DFT results

| crystal | symmetry | case | method | remark | result |
|---|---|---|---|---|---|
| additional B atom in a-Ta2N | - | in one cell, at the most stable site, with nearby atoms Ta 2.24, Ta 2.25, Ta 2.27, Ta 2.42, Ta 2.43, Ta 2.51, Ta 2.78 Å away, without zero-point energy | r2SCAN meta-GGA | not checked against measurements; a learned potential made the glass | solution energy at the most stable site (per atom, from α-rhombohedral B) -1.74 eV |
| body-centered cubic Ta | - | Au_Ta | GGA-PBEsol | this method missed its lab check | relaxation volume -1.7 Å3; strain derivative of the formation energy under tensile biaxial strain in the (110) plane 20 meV/%; strain coefficient of the formation energy for uniaxial stress along [100], tension positive 6 meV/% |
| SiOCH model surface of methylated a-SiO2 (2.8 Si-CH3/nm², 1.4 OH/nm²) | - | reaction O-H* + Mo(MeCp)(CO)2(NO) → O-Mo(CO)2(NO)* + MeCpH (Mo(MeCp)(CO)2(NO) = dicarbonyl(methylcyclopentadienyl)(nitrosyl)molybdenum), 1.45 nm² cell, gas at 10 Pa | transition-state theory on HSE06-D3(BJ)//r2SCAN+rVV10 | r2SCAN+rVV10 missed its lab check on sticking probabilities; one patch of a glass that a learned potential made; the slab may have a lower form | log10 of the site-normalized net reaction rate in s⁻¹ at 150 °C, with competing channels neglected -8.5; log10 of the site-normalized net reaction rate in s⁻¹ at 250 °C, with competing channels neglected -6.7; log10 of the site-normalized net reaction rate in s⁻¹ at 350 °C, with competing channels neglected -5.9; log10 of the site-normalized net reaction rate in s⁻¹ at 450 °C, with competing channels neglected -5.3 |
| dissociation of adsorbed cyclo[CH2CH2CH2CH2CH] into cyclo[CH2CH2CH2CHCH]* and H* on N/Ti-terminated TiN(100) | - | - | rev-vdW-DF2 | - | carbon-hydrogen distance in the activated complex (bond being broken) 1.79 Å; imaginary frequency of the transition state (magnitude, rigid slab) 572 cm⁻¹; Bader charge on the adsorbate in the transition state (net) -0.52 e; zero-point vibrational energy correction to the forward reaction barrier -0.14 eV |
| gaseous Fe(CO)2(NO) | - | name: dicarbonyl(nitrosyl)iron | binary-encounter-Bethe (BEB) theory on Hartree-Fock orbitals with an ωB97M-V threshold | not checked against measurements; its ionization threshold is unsure; Hartree-Fock's electronic state may differ from DFT's; spin-contaminated | k_iz (Maxwellian, T_e = 2 eV) 3e-16 m³/s; k_iz (Maxwellian, T_e = 3 eV) 1.8e-15 m³/s; k_iz (Maxwellian, T_e = 5 eV) 1e-14 m³/s; k_iz (Maxwellian, T_e = 10 eV) 5.6e-14 m³/s |
| amorphous InGaZnO4 with 6.9 OH/nm² | - | reaction O-Zr(NMe2)3* + H2O → O-Zr(NMe2)2(OH)* + HNMe2 (co-reactant's ligand exchange; following O-H* + Zr(NMe2)4 → O-Zr(NMe2)3* + HNMe2; the grafted Zr is bonded to one O and one OH of the surface), 1.16 nm² cell | transition-state theory on HSE06-D3(BJ)//r2SCAN+rVV10 | r2SCAN+rVV10 missed its lab check on barriers; a higher saddle may lie on the way; a lower path may exist; one patch of a glass that a learned potential made | log10 of the gas-surface reaction rate in s⁻¹ per free site at a reactant gas pressure of 1 Torr and 200 °C 4.8; log10 of the gas-surface reaction rate in s⁻¹ per free site at a reactant gas pressure of 1 Torr and 300 °C 4.4; log10 of the gas-surface reaction rate in s⁻¹ per free site at a reactant gas pressure of 1 Torr and 400 °C 4.1; log₁₀ of the first-order rate constant for reaction from the adsorbed state, in s⁻¹, at 100 °C 2.9; log₁₀ of the first-order rate constant for reaction from the adsorbed state, in s⁻¹, at 200 °C 5.0; log₁₀ of the first-order rate constant for reaction from the adsorbed state, in s⁻¹, at 300 °C 6.4 |
| Pt2Si | I4/mmm | randomly placed Pt vacancies, 6.1 per 100 lattice sites, or 9% of the Pt sites, atoms at rest, averaged over directions | LDA + Kubo-Greenwood on PBEsol geometries | not checked against measurements; spin-orbit coupling, which is left out, would probably raise it; even the perfect host changes shape in PBEsol, so it may not keep this structure | residual (zero-temperature) resistivity 47.3 μΩ-cm; concentration-normalised residual resistivity of the defects 7.8 μΩ cm per % of sites |
| amorphous HfO2 with 6.7 OH groups/nm² | - | surface Hf atom (bonded to 6 O, and to F of the adsorbate; 3.8 Å below the adsorbate-free surface's top heavy atom) beside intact adsorbed HfF4, coverage 0.84 per nm² | r2SCAN ΔSCF on r2SCAN+rVV10 geometries | its lab check passed, but had no case like this; one small patch, and a learned potential made the glass; less sure for a transition metal in a compound | ΔE_B(Hf 4f7/2) relative to the substrate line -0.05 eV; initial-state contribution to the substrate-referenced hafnium 4f7/2 binding-energy shift -0.16 eV; final-state (screening) contribution to the Hf 4f7/2 binding energy shift from the substrate line 0.11 eV |
| tetragonal (P42/nmc) ZrO2 with In on 6.25% of the cation sites and Nb on 6.25% of the cation sites | - | stress-free, one quasi-random Zr28In2Nb2O64 cell | r2SCAN meta-GGA | not checked against measurements | shortest cell edge in the pseudocubic setting 5.090 Å; middle pseudocubic lattice parameter 5.094 Å; pseudocubic long-axis length 5.251 Å |
| MoHCl⁻ + Cl dissociation channel of electron attachment to an isolated MoHCl2 molecule | - | - | ωB97M-V//ωB97X-D3(BJ) | not checked against measurements | thermochemical threshold at 0 K 2.19 eV |
| the reaction Al(C2H5)* + H* → Al* + C2H6* on Al/Rh-terminated RhAl(110) | - | - | optB88-vdW//rev-vdW-DF2 | this method puts whole depositions too far uphill | reaction energy at infinite separation of the adsorbed species 0.52 eV |
| Si | Fd-3m | Si-site N impurity at the 90-degree Shockley partial dislocation, Burgers vector 1/6⟨112⟩, line along ⟨110⟩, glide plane (111), core structure: glide set, with the double-period reconstruction, one defect per 15.4 Å of line | HSE06 on r2SCAN geometries | not checked against measurements | equilibrium charge state q at the dislocation core for E_F = E_VBM + E_g/2 0.00 e; most stable charge state in the bulk with the Fermi level at mid-gap 0.00 e; Fermi level above the bulk VBM at which the defect at the core changes between charge states +1 and 0 0.44 eV; Fermi level above the bulk VBM at which the defect at the core changes between charge states 0 and -1 0.70 eV; (+1/0) transition level above the bulk valence band maximum for the defect in bulk material 0.45 eV; (0/-1) transition level above the bulk valence band maximum for the defect in bulk material 0.94 eV |
| amorphous Al2O3 with 7.2 OH per nm² | - | N atom (in C12H33HfN4; bonded to 2 C and Hf; one of 3 alike) of reacted Hf(NEtMe)4 (turned into C12H33HfN4 (with H from the slab, on O)), coverage 0.45 per nm² | r2SCAN ΔSCF on r2SCAN+rVV10 geometries | its lab check passed, but had no case like this; one small patch, and a learned potential made the glass; the surface is metastable, as it has a lower form; other products may be lower | N 1s core-electron binding energy (CEBE) from the adsorbate-free substrate's vacuum level on a scale anchored to one measured line 402.87 eV |
| amorphous InGaZnO_x (In/Ga/Zn molar ratio 4/1/1) | - | In atom (bonded to 5 O at 2.08 to 2.28 Å), defect-free, quenched sample 2 | r2SCAN with semicore states | such values missed their lab check, which had only other elements; a learned potential made the glass; the sign means little, as η is near 1 | ¹¹⁵In C_Q 182 MHz |
| product complex of the gas-phase protolysis Rh(acac)3 + HCl → Rh(acac)2Cl + Hacac | - | singlet; Hacac: acetylacetone (enol), acac: acetylacetonate | PBE0-D3(BJ)//ωB97X-D3(BJ) | not checked against measurements | enthalpy change from the free reactants at 298 K -33.1 kJ mol⁻¹ |
| Mo | Im-3m | aluminum atoms randomly occupying molybdenum lattice sites, 6.0 per 100 lattice sites, atoms at rest, averaged over directions | LDA + Kubo-Greenwood on PBEsol geometries | not checked against measurements | residual (zero-temperature) resistivity 36.8 μΩ-cm; concentration-normalised residual resistivity of the defects 6.1 μΩ cm per % of sites |
| gas-phase ligand-exchange reaction MoO2Cl2 + SiH(CH3)3 → MoH(O)2Cl + SiCl(CH3)3 | - | - | ωB97X-D3(BJ) | - | Mo–Cl interatomic distance for the bond that reacts in the first reactant 2.24 Å; BO_Mayer(Mo–Cl) of the reacting bond in reactant 1 1.00; q(Mo) (Hirshfeld, reactant 1) 0.89 e; Si–H bond length (reacting bond, second reactant) 1.49 Å; Si–H Mayer bond order in the second reactant (reacting bond) 0.94; charge on the silicon centre in the second reactant by Hirshfeld partitioning 0.36 e |
| gaseous RhCl2(NH2) | - | name: amidodichlororhodium | ωB97M-V//ωB97X-D3(BJ) | not checked against measurements | E(neutral) − E(anion) at the anion's equilibrium geometry 3.45 eV |
| Al2Ca | Fd-3m | Ca_Al antisite paired with an Al interstitial, lowest such form found | PBEsol + dilute-defect thermodynamics | not checked against measurements | effective formation energy at 300 °C in the stoichiometric crystal 3.94 eV; apparent activation energy of defect formation at 300 °C for a 0.2 at.% Al excess 4.82 eV; apparent activation energy of defect formation at 300 °C for a 0.2 at.% Ca excess 2.84 eV |
| monoanion [VCl6]⁻ in water solution | - | octahedral, singlet | ωB97M-V/SMD//B3LYP-D4 with 12 explicit outer waters | - | net intrinsic atomic orbital charge of the outer-sphere water molecules -0.06 e |
| isolated neutral Cu–W atom pair | - | lowest electronic state found, the interaction energy over the bare nuclei's repulsion | scalar-relativistic r2SCAN | not checked against measurements; lacks spin-orbit coupling, which matters here | screening function at an interatomic distance of 1 Å 0.00474; screening function at an interatomic distance of 1.1 Å 0.00318; screening function at an interatomic distance of 1.2 Å 0.00213; screening function at an interatomic distance of 1.3 Å 0.00141; screening function at an interatomic distance of 1.4 Å 0.000927; screening function at an interatomic distance of 1.5 Å 0.000594 |
| amorphous InGaZnO_x (In/Ga/Zn molar ratio 1/4/1) | - | Ga atom (bonded to 4 O; 3.35 Å from the defect) at interstitial H (charge +1; as a hydroxyl; nearest metals Ga at 2.5 Å, Zn at 2.5 Å, In at 3.0 Å, Ga at 3.4 Å and In at 3.4 Å) | HSE06 on r2SCAN geometries | such values missed their lab check; a learned potential made the glass | ⁷¹Ga NMR quadrupolar coupling parameter C_Q 20.3 MHz |
| gaseous Mo(OMe)3 | - | name: trimethoxomolybdenum | ωB97M-V//ωB97X-D3(BJ) | - | doublet–quartet electronic energy gap (E_D − E_Q) 0.37 eV |
| BSG dielectric containing four boron atoms per 15 silicon atoms (represented by Si30B8O72) | - | reaction B-O + H2O → B-OH + H-O of one molecule with one B-O bond, at one 1.36 Å bond picked as typical, with the attacked B bonded to 3 O, and the leaving O to 1 B and 1 Si at an angle of 125° to the bond, with the molecule beside it, before it reacts | r2SCAN+rVV10 | the glass is a bond-switching model | q_Bader(attacked B) 2.44 e; partial charge (Bader) on the leaving O -1.62 e; Bader charge on the O atom of the molecule -1.32 e; net Bader charge on the transferring H 0.67 e |
| bare Si(100), with buckled dimers (p(2×2)) versus amorphous SiO2 with 4.1 OH per nm² | - | initial uptake of AsH3 with no inhibitor, precursor at 10 Pa | transition-state theory on optB88-vdW//r2SCAN+rVV10 (no better than guessing on published processes) | r2SCAN+rVV10 missed its lab check on sticking probabilities; first steps on ideal surfaces, not a film's selectivity; one patch of a glass that a learned potential made; the limits are for a further step that takes 1 s or no time; the slab has a lower form; this approach missed its lab check on selectivity | lower limit of log₁₀[r_uptake(bare Si)/r_uptake(SiO2)] at 400 °C 15.3; lower limit of log₁₀[r_uptake(bare Si)/r_uptake(SiO2)] at 500 °C 11.6; lower limit of log₁₀[r_uptake(bare Si)/r_uptake(SiO2)] at 600 °C 8.8; log₁₀ of the bare Si to SiO2 uptake-rate ratio at 400 °C (upper limit) 17.2; log₁₀ of the bare Si to SiO2 uptake-rate ratio at 500 °C (upper limit) 16.0; log₁₀ of the bare Si to SiO2 uptake-rate ratio at 600 °C (upper limit) 14.3 |
| Ru(OH) + O⁺ + 2e⁻ channel in the electron ionization of gas-phase RuO(OH) | - | - | PBE0-D3(BJ)//ωB97X-D3(BJ) | not checked against measurements; a ground state's spin is unsure | thermochemical threshold at 0 K 18.85 eV |
| the gas-phase dissociation SiMeI2 → SiI2 + CH3 | - | - | r2SCAN-D4//ωB97X-D3(BJ) | not checked against measurements | 0 K bond dissociation energy 2.16 eV |
| subsurface interstitial F under the Al/Ni-terminated NiAl(110) surface | - | 1.4 F atoms/nm², most stable site 2.15 to 4.3 Å deep | rev-vdW-DF2 | this method missed its lab check on pure metals | absorption energy E_abs of F referenced to HF(g) − 1/2 H2(g) (negative when exothermic) 2.35 eV |
| surface step CH2CH* + O* → CH2C* + OH* on the (0001) face of ruthenium | - | - | rev-vdW-DF2 | this method missed its lab check | barrier height from the separately adsorbed reactants 1.30 eV |
| Ru(EtCp)2 adsorbed on bare Ir(111) | - | coverage 0.98 per nm², reacted: split into RuC14H17 (on Ir) and H (on Ir), 4 Ru-C, 1 C-C and 1 C-H bonds opened | rev-vdW-DF2 | the same calculation in r2SCAN+rVV10 missed its lab check; other products may be lower | reactive chemisorption energy, gas-phase reference (negative = exothermic) -3.35 eV |
| amorphous TiO2 with 4.1 OH per nm² | - | reaction HfCp2Cl2 → Hf(C5H5)2Cl* + Cl* (HfCp2Cl2 = dichlorobis(cyclopentadienyl)hafnium), 1.46 nm² cell | r2SCAN+rVV10 | not checked against measurements; one patch of a glass that a learned potential made | reaction energy before product desorption, relative to the separated reactants, with the surface annealed -1.46 eV |
| Ta2Si | I4/mcm | 0.2 at.% excess Si | PBEsol + transition-state theory with r2SCAN vibrations | the same calculation in r2SCAN missed its lab check on diffusion in compounds; a lower path may exist | Arrhenius activation energy of the c-axis mass-transport diffusion coefficient of Ta (not the tracer coefficient) at 300 °C 4.59 eV; log10 D_Ta (cm²/s) at 100 °C, ∥ c, net transport, not tracer -66.4; log10 D_Ta (cm²/s) at 300 °C, ∥ c, net transport, not tracer -44.9; log10 D_Ta (cm²/s) at 400 °C, ∥ c, net transport, not tracer -38.9 |